Relaxed structures from a DFT study of interstitial Zr at the Lomer edge dislocation in Si (Fd-3m)

They can include metastable forms and reference structures, such as a clean host or a free molecule. Learned potentials proposed many of the starting structures, and made any amorphous part.

The defect in the dipole's cell (Si560Zr, charge +1, net moment 1 μB), relaxed in r2SCAN:
561
Lattice="19.118 -19.3038 -1.9265 19.1181 19.3038 1.9234 0 0 15.3992" pbc="T T T"
Si 27.44 -6.079 -0.05
Si 29.516 -4.631 -0.072
Si 19.204 -17.248 -0.002
Si 21.22 -15.865 -0.003
Si 17.395 -15.841 -0.002
Si 15.89 -11.687 -0.001
Si 19.627 -11.741 -0.002
Si 23.469 -11.731 -0.002
Si 12.125 -11.564 -0.001
Si 25.455 -10.371 -0.004
Si 10.195 -10.296 -0.001
Si 14.048 -10.299 -0.002
Si 17.78 -10.324 -0.002
Si 21.55 -10.346 -0.004
Si 8.278 -6.477 -0.001
Si 12.114 -6.477 -0.002
Si 15.82 -6.315 -0.002
Si 19.518 -6.196 -0.004
Si 23.376 -6.177 0.003
Si 31.379 -6.119 -0.03
Si 10.195 -5.24 -0.002
Si 6.498 -5.025 -0.001
Si 13.894 -5.026 -0.002
Si 17.565 -4.814 -0.003
Si 21.376 -4.797 -0.004
Si 33.394 -4.755 -0.011
Si 25.201 -4.678 -0.003
Si 9.001 -1.247 -0.002
Si 11.38 -1.247 -0.002
Si 5.417 -0.765 -0.001
Si 14.958 -0.763 -0.004
Si 1.553 -0.709 -0.002
Si 18.815 -0.7 -0.008
Si 35.924 -0.668 -0.006
Si 22.654 -0.611 -0.04
Si 26.521 -0.482 -0.036
Si 31.993 -0.535 -0.017
Si 18.863 -18.592 1.924
Si 17.581 -14.486 1.923
Si 21.397 -14.495 1.923
Si 19.532 -13.107 1.923
Si 23.398 -13.135 1.922
Si 15.822 -13.001 1.923
Si 10.196 -9.017 1.924
Si 14.048 -9.015 1.923
Si 17.779 -8.988 1.923
Si 21.545 -8.958 1.922
Si 25.451 -8.936 1.922
Si 29.354 -8.947 1.922
Si 8.266 -7.75 1.924
Si 12.126 -7.75 1.924
Si 15.89 -7.626 1.924
Si 19.622 -7.562 1.923
Si 23.469 -7.577 1.922
Si 27.412 -7.529 1.922
Zr 27.353 -4.3 1.922
Si 10.19 -3.996 1.924
Si 6.589 -3.726 1.924
Si 13.789 -3.728 1.924
Si 17.344 -3.464 1.923
Si 21.116 -3.439 1.923
Si 33.577 -3.372 1.922
Si 24.797 -3.28 1.922
Si 29.741 -3.268 1.922
Si 8.505 -2.478 1.924
Si 11.873 -2.479 1.924
Si 5 -2.098 1.925
Si 15.37 -2.095 1.923
Si 19.13 -2.039 1.923
Si 35.636 -2.026 1.922
Si 22.84 -1.914 1.923
Si 31.748 -1.895 1.922
Si 26.637 -1.746 1.922
Si 7.94 1.895 1.924
Si 12.441 1.896 1.924
Si 3.942 2.022 1.924
Si 16.436 2.026 1.923
Si 20.283 2.074 1.923
Si 24.067 2.129 1.923
Si 34.527 2.102 1.922
Si 27.608 2.482 1.922
Si 30.988 2.461 1.923
Si 10.19 3.111 1.923
Si 6.046 3.344 1.923
Si 14.334 3.344 1.923
Si 18.272 3.448 1.923
Si 22.09 3.483 1.923
Si 25.687 3.728 1.923
Si 32.913 3.709 1.922
Si 29.306 3.986 1.922
Si 8.263 7.481 1.923
Si 12.141 7.476 1.921
Si 16.047 7.563 1.922
Si 19.88 7.566 1.923
Si 23.615 7.622 1.922
Si 27.382 7.743 1.923
Si 10.204 8.917 1.919
Si 14.072 8.921 1.918
Si 17.961 8.956 1.922
Si 21.728 8.984 1.922
Si 25.46 9.007 1.923
Si 23.692 12.989 1.922
Si 16.153 13.121 1.918
Si 19.999 13.102 1.921
Si 18.143 14.494 1.921
Si 21.944 14.486 1.923
Si 19.205 -17.248 3.849
Si 21.221 -15.865 3.848
Si 17.396 -15.84 3.849
Si 15.89 -11.687 3.848
Si 19.627 -11.741 3.848
Si 23.469 -11.731 3.847
Si 12.125 -11.564 3.849
Si 25.455 -10.371 3.848
Si 10.196 -10.296 3.849
Si 14.048 -10.299 3.848
Si 17.78 -10.324 3.848
Si 21.55 -10.346 3.848
Si 8.278 -6.476 3.85
Si 12.114 -6.477 3.849
Si 15.82 -6.316 3.85
Si 19.518 -6.196 3.849
Si 23.376 -6.177 3.841
Si 10.196 -5.24 3.849
Si 6.498 -5.025 3.85
Si 13.894 -5.026 3.85
Si 17.565 -4.814 3.849
Si 25.201 -4.678 3.846
Si 9.001 -1.247 3.849
Si 35.924 -0.668 3.849
Si 7.548 0.545 3.849
Si 12.829 0.547 3.85
Si 3.612 0.669 3.85
Si 34.119 0.77 3.849
Si 28.09 1.225 3.831
Si 30.484 1.216 3.838
Si 10.194 4.571 3.849
Si 6.171 4.741 3.849
Si 14.216 4.74 3.85
Si 33.012 5.014 3.845
Si 29.31 5.232 3.847
Si 8.234 6.034 3.849
Si 12.156 6.032 3.849
Si 16.108 6.166 3.85
Si 19.967 6.205 3.85
Si 23.677 6.313 3.849
Si 27.391 6.469 3.848
Si 31.231 6.465 3.847
Si 14.094 10.345 3.849
Si 17.973 10.342 3.849
Si 21.734 10.317 3.848
Si 25.463 10.29 3.848
Si 16.062 11.728 3.849
Si 19.893 11.739 3.848
Si 23.622 11.679 3.848
Si 12.178 11.786 3.849
Si 22.14 15.84 3.848
Si 18.342 15.858 3.848
Si 20.339 17.251 3.848
Si 27.44 -6.079 3.894
Si 31.378 -6.118 3.874
Si 21.376 -4.797 3.85
Si 33.393 -4.755 3.855
Si 29.516 -4.63 3.917
Si 11.38 -1.247 3.85
Si 5.417 -0.765 3.85
Si 14.958 -0.763 3.85
Si 1.553 -0.709 3.851
Si 18.815 -0.7 3.855
Si 22.653 -0.61 3.886
Si 26.521 -0.482 3.881
Si 31.993 -0.536 3.861
Si 16.76 0.676 3.851
Si 20.604 0.743 3.859
Si 24.451 0.833 3.88
Si 18.105 4.813 3.85
Si 21.915 4.831 3.852
Si 25.604 5.025 3.85
Si 18.858 -18.592 5.774
Si 17.582 -14.485 5.773
Si 21.397 -14.494 5.773
Si 19.533 -13.107 5.773
Si 23.399 -13.133 5.773
Si 15.822 -13.001 5.771
Si 10.196 -9.017 5.774
Si 14.046 -9.017 5.774
Si 17.777 -8.989 5.774
Si 21.544 -8.954 5.772
Si 25.439 -8.935 5.77
Si 29.335 -8.932 5.773
Si 8.266 -7.75 5.775
Si 12.125 -7.751 5.774
Si 15.888 -7.628 5.775
Si 19.618 -7.563 5.774
Si 23.462 -7.566 5.776
Si 27.38 -7.498 5.823
Si 10.193 -3.994 5.774
Si 6.586 -3.725 5.775
Si 13.8 -3.725 5.774
Si 17.376 -3.459 5.774
Si 21.196 -3.43 5.776
Si 25.132 -3.301 5.782
Si 33.488 -3.347 5.775
Si 29.349 -3.084 5.766
Si 8.505 -2.479 5.774
Si 11.88 -2.479 5.774
Si 4.993 -2.098 5.775
Si 15.39 -2.096 5.774
Si 19.179 -2.047 5.775
Si 23.019 -1.995 5.784
Si 35.588 -2.021 5.773
Si 27.038 -1.878 5.752
Si 31.602 -1.888 5.78
Si 7.94 1.895 5.774
Si 12.441 1.896 5.775
Si 3.943 2.022 5.775
Si 16.435 2.027 5.777
Si 20.279 2.077 5.786
Si 24.057 2.139 5.801
Si 34.529 2.102 5.774
Si 27.612 2.464 5.764
Si 30.991 2.458 5.761
Si 10.19 3.111 5.775
Si 6.046 3.344 5.774
Si 14.333 3.344 5.776
Si 18.27 3.449 5.779
Si 22.083 3.49 5.787
Si 25.695 3.722 5.774
Si 32.915 3.708 5.767
Si 29.304 3.978 5.766
Si 8.263 7.481 5.774
Si 12.141 7.476 5.776
Si 16.047 7.563 5.776
Si 19.881 7.567 5.776
Si 23.615 7.623 5.774
Si 27.383 7.743 5.773
Si 10.204 8.917 5.779
Si 14.072 8.921 5.78
Si 17.961 8.956 5.776
Si 21.728 8.984 5.774
Si 25.46 9.008 5.773
Si 23.692 12.989 5.773
Si 16.153 13.122 5.779
Si 19.999 13.103 5.775
Si 18.143 14.494 5.776
Si 21.945 14.486 5.774
Si 19.204 -17.248 7.698
Si 21.221 -15.865 7.697
Si 17.396 -15.841 7.698
Si 15.888 -11.69 7.698
Si 19.627 -11.74 7.697
Si 23.468 -11.729 7.697
Si 12.123 -11.569 7.699
Si 25.451 -10.366 7.702
Si 10.197 -10.297 7.699
Si 14.045 -10.302 7.699
Si 17.777 -10.326 7.698
Si 21.549 -10.344 7.698
Si 8.276 -6.475 7.699
Si 12.113 -6.476 7.699
Si 15.821 -6.314 7.699
Si 19.522 -6.195 7.698
Si 23.388 -6.16 7.698
Si 27.351 -6.002 7.707
Si 31.29 -6.035 7.696
Si 10.194 -5.24 7.699
Si 6.494 -5.025 7.699
Si 13.895 -5.026 7.699
Si 17.57 -4.816 7.698
Si 21.383 -4.803 7.698
Si 25.273 -4.726 7.694
Si 33.353 -4.742 7.699
Si 29.328 -4.558 7.692
Si 9.003 -1.246 7.699
Si 11.383 -1.247 7.699
Si 5.415 -0.766 7.7
Si 14.967 -0.764 7.699
Si 1.548 -0.709 7.7
Si 18.835 -0.704 7.7
Si 35.914 -0.666 7.698
Si 22.7 -0.648 7.706
Si 26.654 -0.542 7.694
Si 31.977 -0.538 7.702
Si 7.548 0.545 7.699
Si 12.835 0.545 7.699
Si 3.61 0.669 7.7
Si 16.772 0.671 7.699
Si 20.638 0.724 7.701
Si 24.513 0.776 7.699
Si 34.109 0.769 7.698
Si 28.117 1.241 7.694
Si 30.501 1.237 7.696
Si 10.193 4.572 7.7
Si 6.171 4.742 7.699
Si 14.216 4.74 7.702
Si 18.104 4.815 7.703
Si 21.913 4.835 7.709
Si 25.609 5.024 7.698
Si 33.012 5.012 7.693
Si 29.31 5.225 7.693
Si 8.233 6.036 7.7
Si 12.156 6.033 7.702
Si 16.107 6.168 7.703
Si 19.966 6.207 7.704
Si 23.681 6.311 7.698
Si 27.394 6.468 7.697
Si 31.23 6.462 7.695
Si 14.091 10.34 7.715
Si 17.97 10.344 7.701
Si 21.733 10.317 7.7
Si 25.463 10.29 7.698
Si 16.057 11.726 7.705
Si 19.892 11.739 7.701
Si 23.621 11.679 7.699
Si 12.177 11.78 7.726
Si 22.127 15.842 7.699
Si 18.308 15.866 7.7
Si 20.321 17.251 7.699
Si 18.858 -18.592 9.622
Si 17.582 -14.485 9.622
Si 21.397 -14.494 9.622
Si 19.533 -13.106 9.622
Si 23.398 -13.133 9.622
Si 15.821 -13.002 9.625
Si 10.195 -9.017 9.624
Si 14.047 -9.016 9.622
Si 17.778 -8.989 9.623
Si 21.547 -8.952 9.622
Si 25.448 -8.922 9.622
Si 29.317 -8.916 9.622
Si 12.125 -7.75 9.623
Si 8.265 -7.75 9.624
Si 15.889 -7.627 9.623
Si 19.62 -7.563 9.622
Si 23.464 -7.564 9.622
Si 27.378 -7.471 9.622
Si 10.193 -3.994 9.624
Si 6.585 -3.724 9.624
Si 13.802 -3.725 9.623
Si 17.38 -3.459 9.622
Si 21.205 -3.431 9.622
Si 25.151 -3.326 9.622
Si 33.475 -3.342 9.622
Si 29.321 -3.097 9.622
Si 8.505 -2.479 9.623
Si 11.881 -2.479 9.624
Si 4.991 -2.099 9.624
Si 15.394 -2.098 9.623
Si 19.187 -2.05 9.623
Si 23.04 -2.009 9.622
Si 35.58 -2.021 9.622
Si 27.052 -1.888 9.622
Si 31.582 -1.892 9.622
Si 7.94 1.895 9.624
Si 12.443 1.895 9.623
Si 3.942 2.022 9.624
Si 16.442 2.024 9.623
Si 20.294 2.066 9.622
Si 24.095 2.107 9.623
Si 34.529 2.102 9.621
Si 27.619 2.473 9.621
Si 30.999 2.47 9.622
Si 10.191 3.11 9.624
Si 6.046 3.344 9.624
Si 14.337 3.342 9.624
Si 18.281 3.441 9.622
Si 22.107 3.468 9.623
Si 25.7 3.722 9.622
Si 32.922 3.715 9.622
Si 29.31 3.985 9.622
Si 8.259 7.485 9.624
Si 12.135 7.483 9.625
Si 16.045 7.563 9.63
Si 19.877 7.573 9.624
Si 23.618 7.623 9.623
Si 27.385 7.742 9.623
Si 10.196 8.927 9.629
Si 14.071 8.919 9.636
Si 17.957 8.959 9.626
Si 21.729 8.983 9.624
Si 25.462 9.007 9.623
Si 23.686 12.991 9.623
Si 16.124 13.133 9.625
Si 19.986 13.107 9.624
Si 18.123 14.496 9.624
Si 21.936 14.487 9.623
Si 19.205 -17.248 11.547
Si 21.221 -15.865 11.547
Si 17.396 -15.84 11.546
Si 15.89 -11.687 11.549
Si 19.627 -11.74 11.547
Si 23.468 -11.729 11.547
Si 12.125 -11.564 11.548
Si 25.451 -10.367 11.542
Si 10.195 -10.297 11.548
Si 14.047 -10.3 11.547
Si 17.779 -10.324 11.548
Si 21.549 -10.344 11.546
Si 8.276 -6.475 11.549
Si 12.114 -6.476 11.548
Si 15.821 -6.314 11.547
Si 19.521 -6.195 11.546
Si 23.387 -6.16 11.546
Si 27.351 -6.002 11.536
Si 31.29 -6.035 11.548
Si 10.194 -5.24 11.548
Si 6.494 -5.025 11.548
Si 13.895 -5.026 11.548
Si 17.569 -4.816 11.547
Si 21.383 -4.803 11.546
Si 25.273 -4.726 11.549
Si 33.353 -4.742 11.545
Si 9.003 -1.246 11.548
Si 11.383 -1.247 11.548
Si 5.415 -0.766 11.549
Si 14.967 -0.764 11.547
Si 1.548 -0.709 11.548
Si 18.836 -0.705 11.546
Si 35.914 -0.666 11.545
Si 22.699 -0.647 11.538
Si 31.977 -0.538 11.541
Si 7.548 0.544 11.548
Si 12.835 0.545 11.548
Si 3.61 0.669 11.549
Si 16.773 0.671 11.547
Si 20.638 0.724 11.543
Si 24.514 0.776 11.546
Si 34.109 0.769 11.544
Si 28.117 1.241 11.548
Si 30.501 1.237 11.549
Si 10.192 4.572 11.548
Si 6.17 4.742 11.548
Si 14.214 4.741 11.547
Si 18.108 4.81 11.544
Si 21.914 4.834 11.537
Si 25.61 5.023 11.547
Si 8.232 6.036 11.548
Si 12.152 6.034 11.548
Si 16.113 6.159 11.547
Si 19.967 6.205 11.543
Si 23.682 6.31 11.547
Si 27.395 6.468 11.548
Si 31.23 6.462 11.549
Si 17.962 10.348 11.549
Si 21.729 10.319 11.547
Si 25.461 10.291 11.547
Si 14.066 10.368 11.549
Si 16.046 11.733 11.549
Si 19.886 11.741 11.548
Si 23.618 11.679 11.547
Si 12.14 11.824 11.549
Si 22.124 15.843 11.548
Si 18.302 15.867 11.548
Si 20.317 17.251 11.548
Si 29.328 -4.558 11.552
Si 26.654 -0.542 11.551
Si 33.012 5.012 11.551
Si 29.31 5.224 11.551
Si 27.38 -7.498 13.42
Si 24.058 2.139 13.444
Si 18.863 -18.592 13.472
Si 17.581 -14.486 13.472
Si 21.397 -14.495 13.472
Si 19.532 -13.107 13.472
Si 23.398 -13.133 13.471
Si 15.822 -13 13.474
Si 10.195 -9.017 13.473
Si 14.047 -9.016 13.472
Si 17.777 -8.988 13.472
Si 21.544 -8.954 13.472
Si 25.439 -8.935 13.473
Si 29.335 -8.933 13.47
Si 8.265 -7.75 13.473
Si 12.125 -7.751 13.472
Si 15.889 -7.627 13.472
Si 19.619 -7.563 13.471
Si 23.462 -7.566 13.467
Si 10.193 -3.995 13.473
Si 6.586 -3.725 13.473
Si 13.8 -3.725 13.472
Si 17.376 -3.459 13.471
Si 21.196 -3.43 13.468
Si 25.131 -3.301 13.461
Si 33.488 -3.347 13.469
Si 29.349 -3.084 13.478
Si 8.505 -2.479 13.472
Si 11.88 -2.479 13.473
Si 4.993 -2.099 13.473
Si 15.39 -2.096 13.472
Si 19.179 -2.047 13.471
Si 23.018 -1.995 13.461
Si 35.588 -2.021 13.47
Si 27.038 -1.878 13.492
Si 31.601 -1.888 13.464
Si 7.94 1.895 13.473
Si 12.44 1.895 13.472
Si 3.942 2.022 13.473
Si 16.435 2.026 13.469
Si 20.28 2.075 13.46
Si 34.529 2.102 13.468
Si 27.612 2.463 13.48
Si 30.991 2.458 13.483
Si 10.19 3.11 13.472
Si 6.046 3.344 13.473
Si 14.333 3.343 13.471
Si 18.272 3.446 13.469
Si 22.084 3.489 13.459
Si 25.695 3.721 13.471
Si 32.915 3.708 13.477
Si 29.304 3.977 13.478
Si 8.259 7.485 13.472
Si 12.135 7.482 13.471
Si 16.047 7.561 13.466
Si 19.881 7.566 13.47
Si 23.615 7.623 13.47
Si 27.382 7.743 13.472
Si 10.196 8.926 13.467
Si 14.072 8.918 13.461
Si 17.96 8.955 13.47
Si 21.728 8.984 13.47
Si 25.46 9.007 13.471
Si 23.686 12.991 13.472
Si 16.124 13.134 13.472
Si 19.986 13.107 13.472
Si 18.124 14.496 13.472
Si 21.936 14.486 13.472
Si 7.548 0.545 15.398
Si 12.829 0.547 15.397
Si 3.612 0.669 15.398
Si 16.76 0.675 15.395
Si 20.605 0.742 15.387
Si 24.451 0.833 15.366
Si 34.119 0.77 15.393
Si 28.091 1.225 15.412
Si 30.484 1.216 15.407
Si 10.193 4.571 15.397
Si 6.171 4.742 15.398
Si 14.216 4.74 15.396
Si 18.105 4.813 15.395
Si 21.915 4.831 15.394
Si 25.604 5.024 15.394
Si 33.012 5.014 15.398
Si 29.31 5.232 15.397
Si 8.233 6.036 15.396
Si 12.156 6.032 15.395
Si 16.108 6.166 15.395
Si 19.967 6.204 15.396
Si 23.677 6.313 15.395
Si 27.391 6.469 15.397
Si 31.231 6.466 15.396
Si 14.091 10.339 15.382
Si 17.971 10.342 15.394
Si 21.733 10.316 15.396
Si 25.462 10.29 15.396
Si 16.058 11.724 15.391
Si 19.892 11.738 15.395
Si 23.621 11.678 15.396
Si 12.177 11.779 15.37
Si 22.127 15.842 15.397
Si 18.308 15.866 15.396
Si 20.321 17.251 15.396
